Calculated properties

## L11 NiCu
r2SCAN results
remark: doubtful
magnetic moment per atom: 0.15 μ_B/atom

## tetragonal YMnAl(100) surface [P4/nmm, #129], 6.3 Å film
PBEsol results
magnetic moment per atom: 0.74 μ_B/atom

## orthorhombic La2Co3(110) surface [Cmce, #64], 4.3 Å film
r2SCAN results
magnetic moment per atom: 0.54 μ_B/atom

## FeGa2F9 [P-3m1]
PBE+U results
magnetic moment per atom: 0.42 μ_B/atom

## orthorhombic VOBr [Pmmn, #59], 2D slab, 1 layer
LDA results
magnetic moment per atom: 0.67 μ_B/atom

## bcc Fe(110) surface, 8.0 Å film
BLYP results
magnetic moment per atom: 2.62 μ_B/atom

## orthorhombic CoFe(010) surface [Imma, #74], 5.9 Å film
PBEsol results
magnetic moment per atom: 2.23 μ_B/atom

## IrCo [P63/mmc], (10-10) surface, 9.2 Å film
PBE results
remark: not the ground state; doubtful
magnetic moment per atom: 0.96 μ_B/atom